Computed values

Calculations on the gas-phase reaction In(NMe2)(OH)2 → In(NMe2)(OH) + OH with PBE0-D3(BJ) yield an interatomic distance from indium to the oxygen atom of the leaving ligand in the reactant of 1.986 Å, a total bond order to the leaving ligand (Wiberg-Mayer analysis) of 0.79, a k_rel (relaxed force constant) of the bond undergoing dissociation of 290 N/m, a total Bader charge of the departing ligand in the reactant complex of -0.64 e and an electronic dissociation energy to unrelaxed fragments of 353 kJ/mol.

With PBE0-D3(BJ), we obtain for the gas-phase reaction InMe(OH)2 → InMe(OH) + OH an interatomic distance from indium to the oxygen atom of the leaving ligand in the reactant of 1.993 Å, a total bond order to the leaving ligand (Wiberg-Mayer analysis) of 0.78, a k_rel (relaxed force constant) of the bond undergoing dissociation of 283 N/m, a total Bader charge of the departing ligand in the reactant complex of -0.65 e and an electronic dissociation energy to unrelaxed fragments of 370 kJ/mol.